{"formula": "wurtz-kesterite Ag2ZnSiS4", "case": "+1.5% (010) biaxial strain", "xc": "LDA", "calculated minimum direct band gap [eV]": 1.619, "experiment": "unstrained Ag2ZnSiS4 (monoclinic, Pc): band gap 3.28 eV (direct)"}
{"formula": "CoMnB", "sg": "Fmmm", "xc": "PBEsol", "average volume per atom [A^3/atom]": 8.5}
{"formula": "InBi2O4Br", "sg": "#123", "xc": "r²SCAN", "average volume per atom [A^3/atom]": 16.9}
{"formula": "As2Sb2S3", "sg": "#166", "xc": "r2SCAN+D3(BJ)", "remark": "doubtful: it relaxed to a cell whose proportions differ from the given one's by over 8%; without LO-TO splitting", "highest Γ-point phonon frequency [1/cm]": 303}